Crystal & Symmetry & Functional & Result \\
\hline
AuInS₂ (gold indium sulfide) & R3̄m & DFT-r2SCAN & quadrupole coupling size (S) 7.14 MHz; highest NQR line (S) 3.57 MHz \\
Mg₂IrCu intermetallic & P4/mmm & DFT-r2SCAN & quadrupole coupling size (Cu) 25.7 MHz; highest NQR line (Cu) 12.9 MHz \\
C8H4CuN4NiS4 & P42/mmc & r²SCAN+rVV10 & quadrupole coupling size (Ni) 65.4 MHz; highest NQR line (Ni) 32.9 MHz; field gradient Vzz (N) -4.82 ×10²¹ V/m²; field gradient's asymmetry (N) 0.26; quadrupole coupling size (N) 2.38 MHz; highest NQR line (N) 1.94 MHz \\
Mg₂Rh₅PtB₂ (magnesium rhodium platinum boride) & P4/mbm & DFT-r2SCAN & quadrupole coupling size (B) 0.524 MHz; highest NQR line (B) 0.276 MHz \\
CsBiTeO6 & P312 & DFT-r2SCAN & quadrupole coupling size (O) 6.92 MHz; highest NQR line (O) 1.84 MHz \\
AlS₂H & Cmc2₁ & r²SCAN+rVV10 & quadrupole coupling size (H) 0.146 MHz; highest NQR line (H) 0.111 MHz \\
AgK₂AsBr₆ & R3̄ & r²SCAN+rVV10 & quadrupole coupling size (Br) 256 MHz; highest NQR line (Br) 128 MHz \\
SrIrGe (strontium iridium germanide) & P2₁3 & DFT-r2SCAN & quadrupole coupling size (Ge) 65.3 MHz; highest NQR line (Ge) 10.9 MHz \\
Sc₃Ti intermetallic & P6₃/mmc & DFT-r2SCAN & quadrupole coupling size (Ti) 6.99 MHz; highest NQR line (Ti) 1.50 MHz \\
RbGa₂Bi₂ intermetallic & I4/mmm & r²SCAN+rVV10 & quadrupole coupling size (Ga) 8.49 MHz; highest NQR line (Ga) 4.24 MHz; field gradient Vzz (Bi) -12.1 ×10²¹ V/m²; field gradient's asymmetry (Bi) 0.00; quadrupole coupling size (Bi) 124 MHz; highest NQR line (Bi) 20.6 MHz \\
Hf₃Ti₃CoTe₂ (hafnium titanium cobalt telluride) & P6̄2m & DFT-r2SCAN & quadrupole coupling size (Ti) 28.9 MHz; highest NQR line (Ti) 5.68 MHz; field gradient Vzz (Co) 6.40 ×10²¹ V/m²; field gradient's asymmetry (Co) 0.00; quadrupole coupling size (Co) 65.0 MHz; highest NQR line (Co) 13.9 MHz \\
KNaSmTaO5 & P4/nmm & DFT-r2SCAN & quadrupole coupling size (Na) 1.81 MHz; highest NQR line (Na) 0.907 MHz; field gradient Vzz (Ta) 23.7 ×10²¹ V/m²; field gradient's asymmetry (Ta) 0.00; quadrupole coupling size (Ta) 1820 MHz; highest NQR line (Ta) 390 MHz \\
La₂CaSiN & P4/mmm & DFT-r2SCAN & quadrupole coupling size (La) 144 MHz; highest NQR line (La) 30.8 MHz; field gradient Vzz (Si) -1.07 ×10²¹ V/m²; field gradient's asymmetry (Si) 0.00; field gradient Vzz (N) 2.12 ×10²¹ V/m²; field gradient's asymmetry (N) 0.00 \\
Ba₂Mg₃Ga₂ intermetallic & C2/m & DFT-r2SCAN & quadrupole coupling size (Ga) 21.5 MHz; highest NQR line (Ga) 10.8 MHz \\
LaHf₂Zn₉ intermetallic & R3̄m & DFT-r2SCAN & quadrupole coupling size (Hf) 518 MHz; highest NQR line (Hf) 111 MHz \\
Sc₂MgAu₄Zn intermetallic & R3̄m & DFT-r2SCAN & quadrupole coupling size (Mg) 0.724 MHz; highest NQR line (Mg) 0.217 MHz; field gradient Vzz (Zn) 0.34 ×10²¹ V/m²; field gradient's asymmetry (Zn) 0.00; quadrupole coupling size (Zn) 0.992 MHz; highest NQR line (Zn) 0.298 MHz \\
Sr3GaAlGe2 & Imm2 & DFT-r2SCAN & quadrupole coupling size (Al) 3.60 MHz; highest NQR line (Al) 1.02 MHz \\
NbV₂Mn₃ intermetallic & P4/mmm & DFT-r2SCAN & quadrupole coupling size (V) 1.24 MHz; highest NQR line (V) 0.265 MHz \\
Y2GeMoO8 & I-4 & DFT-r2SCAN & quadrupole coupling size (Mo) 6.64 MHz; highest NQR line (Mo) 1.99 MHz \\
MnAl2Ge & Cmcm & DFT-r2SCAN & quadrupole coupling size (Al) 6.11 MHz; highest NQR line (Al) 1.69 MHz; field gradient Vzz (Ge) 14.9 ×10²¹ V/m²; field gradient's asymmetry (Ge) 0.14; quadrupole coupling size (Ge) 70.5 MHz; highest NQR line (Ge) 11.7 MHz \\
NiCoP₂O₈ & P2₁/m & r²SCAN+U & quadrupole coupling size (Co) 182 MHz; highest NQR line (Co) 37.6 MHz \\
Bi₆MgO₁₆S₂ & C2 & DFT-r2SCAN & quadrupole coupling size (S) 3.92 MHz; highest NQR line (S) 2.04 MHz \\
TaV₂P (tantalum vanadium phosphide) & Cmcm & DFT-r2SCAN & quadrupole coupling size (V) 3.17 MHz; highest NQR line (V) 0.667 MHz; field gradient Vzz (P) 1.68 ×10²¹ V/m²; field gradient's asymmetry (P) 0.27 \\
Ba₂SrO₃ (barium strontium oxide) & Immm & DFT-r2SCAN & quadrupole coupling size (Sr) 31.0 MHz; highest NQR line (Sr) 4.77 MHz \\